DFT results

[DFT-r2SCAN] Ni1 Rh1 Sn1 Y1 (F-43m, No. 216): volume-normalised absorption cross-section of a small spherical particle in water over 400–700 nm = 20 μm²/μm³, volume-normalised absorption cross-section of a small spherical particle in water over 700–1350 nm = 6.9 μm²/μm³
[DFT-r2SCAN] Au5 Ca4 Ge2 (P2/m, No. 10): volume-normalised absorption cross-section of a small spherical particle in water over 400–700 nm = 20 μm²/μm³, volume-normalised absorption cross-section of a small spherical particle in water over 700–1350 nm = 10 μm²/μm³